Simulation summary

compound, space group, case, functional, remark, result
BaWO4, P21/m, "(001) surface, 14.6 Å film", DFT (PBEsol), -, ionization energy 6.52 eV
Hf2Ti2SSe7, P3m1, -, rMS-RPBEl, "doubtful: the average over energy may be far from the value at the Fermi level itself, and can even change the other way", density of states within about 0.4 eV of the Fermi level 0.198 states/eV per atom